Calculated properties

Zn<sub>2</sub>Sb<sub>2</sub>O<sub>7</sub> [C2/c, No. 15] by LDA → calculated E<sub>g</sub> 1.49 eV
Cu<sub>3</sub>MoN<sub>4</sub> [Pmn2<sub>1</sub>, No. 31] by PBEsol → V/N 10.9 Å³/atom
YGaN2 [P-4m2] by MVS → calculated direct band gap 2.415 eV
Cs<sub>3</sub>O<sub>4</sub>F [I4/mmm, No. 139] by MS-B86bl → V/N 27.6 Å³/atom
Mg<sub>2</sub>Zn<sub>2</sub>S<sub>3</sub>Te [Amm2, No. 38], under 4 GPa by HSE06 → V/N 22.2 Å³/atom
Pb<sub>2</sub>ZnSe<sub>3</sub> [Cc, No. 9] by MVS → electron effective mass 0.44 m₀
MgZn<sub>4</sub>Se<sub>2</sub>Te<sub>3</sub> [R3m, No. 160] by PBEsol → bulk elastic modulus 52 GPa
Nb<sub>5</sub>C<sub>2</sub>N<sub>3</sub> [P-6m2, No. 187] by PET-OMat-S (machine-learned potential) → formation energy per atom -0.81 eV/atom
Pt<sub>2</sub>CoNi [C2/m, No. 12] by HSE06 (remark: without LO-TO splitting) → highest phonon wavenumber at q = 0 (without LO–TO splitting) 240 cm-1
SrMgAgSn<sub>2</sub> [I-4m2, No. 119], uniaxially strained by -1.5% along [001] by r2SCAN → a 4.664 Å, c 12.12 Å, D<sub>calc</sub> 5.759 g/cc, average nearest-neighbor distance 2.977 Å, smallest first-neighbour distance of strontium 3.584 Å, d<sub>max</sub> from Sr to its first coordination shell 3.824 Å
naquite (FeSi) by MACE-MPA-0 (machine-learned potential) → V/N 10.7 Å³/atom
Ga<sub>7</sub>P<sub>2</sub>As<sub>3</sub>Sb<sub>2</sub> [R3m, No. 160] by GFN1-xTB (tight binding) → G<sub>H</sub> 26.42 GPa, isotropic Young's modulus in the Voigt–Reuss–Hill (VRH) scheme 68.97 GPa, elastic stiffness coefficient c<sub>11</sub> 96.47 GPa, elastic stiffness coefficient c<sub>12</sub> 43.94 GPa, elastic stiffness coefficient c<sub>13</sub> 33.85 GPa, elastic stiffness coefficient c<sub>33</sub> 115.8 GPa
In<sub>2</sub>AlN<sub>3</sub> [P-3m1, No. 164], under 9 GPa by HSE06 → calculated direct band gap 2.654 eV
RbInO<sub>2</sub> [R-3m, No. 166] by PBEsol → formation energy per atom -1.58 eV/atom
InBiO2 [P63/mmc] by PBEsol → calculated E<sub>g</sub> 0.00 eV
NiAs-type ScTe by r2SCAN+SOC → DOS near E<sub>F</sub> (about ±0.2 eV) 0.774 states/eV per atom
PdIn2F6 [Fm-3m] by TASK → electron effective mass 2.96 m₀
ScIn2N3 [Imm2] by r2SCAN → formation energy per atom -0.67 eV/atom
KSnSb [P3m1, No. 156], same cell size and shape as RbSnSb by r2SCAN → average nearest-neighbor distance 3.175 Å, mean K-site bond distance (CN = 6) 3.729 Å
Pb<sub>4</sub>SnS<sub>3</sub>Se<sub>2</sub> [Imm2, No. 44], -3% biaxial strain parallel to (100) by HSE06 (remark: doubtful: so small a gap may close between the k-points) → calculated E<sub>g</sub> 0.10 eV
Zr<sub>2</sub>N<sub>2</sub>Se [P6<sub>3</sub>/mmc, No. 194], under 12 GPa by r2SCAN → calculated E<sub>g</sub> 0.67 eV
La<sub>4</sub>SnSe<sub>3</sub> [I4/mmm, No. 139], uniaxially strained by +1.6% along [100] by PBEsol → DOS near E<sub>F</sub> (about ±0.2 eV) 0.461 states/eV per atom, total energy per atom referenced to zero strain 3.587 meV per atom, uniaxial normal stress (compression negative) 2.370 GPa
RuCuGa<sub>2</sub> [Fm-3m, No. 225] by LDA → formation energy per atom -0.13 eV/atom
ordered Si<sub>0.5</sub>Ge<sub>0.125</sub>Sn<sub>0.375</sub> [P2, No. 3] by HSE06 (remark: without LO-TO splitting) → highest phonon wavenumber at q = 0 (without LO–TO splitting) 431 cm-1